DFT results

| compound | space group | case | method | result |
|---|---|---|---|---|
| monoclinic HgAg2SiSe3Te | Cm, #8 | Sb substitutional on Se (site 2 of 2), on 1 of 12 sublattice sites | r2SCAN | energy of substitution 1.29 eV |
| β-MoGe2 | I4/mmm | - | OFR2 | D(E) averaged from about 0.4 eV below to about 0.4 eV above E_F 0.239 states/eV per atom |